Computed values

sodium gadolinium sulfide (R-3m) by r2SCAN+rVV10 => density 4.45 g/cm³, energy above competing phases -118 meV/atom, cohesive energy 5.00 eV/atom
rubidium thiocyanate (Pmc21) by PBEsol => density 2.58 g/cm³
CsTlO2 (Pbca) by HSE06 => theoretical band gap 2.00 eV
disodium molybdate (Fd-3m) by r2SCAN => density 3.67 g/cm³, energy above competing phases -103 meV/atom, cohesive energy 4.97 eV/atom [measured: density = 3.6 g/cm³ (cubic, H1_1 type)]
Zn2YLiSi2 (P-3m1) by r2SCAN => density 4.63 g/cm³, cohesive energy 3.47 eV/atom, states at Fermi level 0.163 per eV per atom
Mn2Ba2As2O (C2/m) by r2SCAN => volume 23.1 Å³ per atom
YSbOI (R3m) by r2SCAN => density 5.20 g/cm³, energy above competing phases 84 meV/atom, cohesive energy 4.86 eV/atom
PtCdCs2Cl6 (I4/mmm) by r2SCAN => theoretical band gap 1.64 eV